Formula	System	Theory	Remark	Phonon frequency (below which 50% of the heat is carried) [THz]	Phonon mean free path (below which 50% of the heat is carried) [nm]
beta-SiC	C-site Se (SeC), +2 charge state, 1 × 10²⁰ defects per cm³, at 300 K within the relaxation time approximation, excluding scattering by free carriers	HSE06 (partly with r2SCAN force constants) + T-matrix and Boltzmann transport	the same calculation in r2SCAN missed its lab check on dopants that give free carriers; the defect's scattering is probably a little low; may not be converged in the phonon mesh	2.1	2300